DFT results

pristine TiN(100) against an amorphous Al<sub>2</sub>O<sub>3</sub> surface carrying 7.2 OH groups per nm², initial uptake of MoOCl4 after the inhibitor aniline (100 Pa; a layer with a one-molecule gap in each cell wherever it stays), at 10 Pa precursor by transition-state theory on rev-vdW-DF2//r2SCAN+rVV10 (no better than guessing on published processes) (remark: this method missed its lab check on sticking probabilities; first steps on ideal surfaces, not a film's selectivity; one patch of a glass that a learned potential made; the slab has a lower form; this approach missed its lab check on selectivity; uptake on TiN(100) may be too high) => log₁₀(r(TiN(100))/r(Al<sub>2</sub>O<sub>3</sub>)), T = 250 °C 0.0